Computed values

r2SCAN+rVV10 run on PtGe₂ (No. 58) finished: ΔHf = -0.33 eV per atom
r2SCAN run on LuCoSi₃ (No. 107) finished: total magnetic moment per atom = 0.00 μB/atom